{"compound": "Ga3Al2P2Sb3", "space_group": "R3m", "system": "+1% biaxial strain in the (0001) plane", "method": "r²SCAN", "volume per atom [Å^3/atom]": 25.7}
{"compound": "RuPt2Cd", "space_group": "P4/mmm, no. 123", "method": "r²SCAN", "formation enthalpy [eV per atom]": -0.11}
{"compound": "orthorhombic LaYO3", "system": "+2.4% biaxial strain parallel to (001), zero out-of-plane strain", "method": "DD-r2SCANH", "calculated band gap E_g [eV]": 7.20}
{"compound": "InB4NAs4", "space_group": "R3m, no. 160", "method": "GGA-PBEsol", "volume per atom [Å^3/atom]": 14.0}
{"compound": "SrCa3O8", "space_group": "P2", "method": "HSE", "density [g/cm³]": 3.491, "average nearest-neighbor distance ⟨d_NN⟩ [Å]": 1.785, "unit-cell edge length a [Å]": 6.842, "cell length b [Å]": 3.707, "lattice constant c [Å]": 7.107, "conventional-cell β [degrees]": 117.6}
{"compound": "ZrSSe", "space_group": "P21/m", "method": "HSE06+D3", "volume per atom [Å^3/atom]": 24.8}
{"compound": "BeCu2SnTe4", "space_group": "I-42m, no. 121", "method": "LDA", "mean density of states in a window of roughly ±0.4 eV centred on E_F [states/eV per atom]": 0.232}
{"compound": "Rb2OsO2F4", "space_group": "C2/m, no. 12", "method": "r²SCAN", "remark": "without LO-TO splitting", "highest Γ-point phonon frequency [cm^-1]": 955}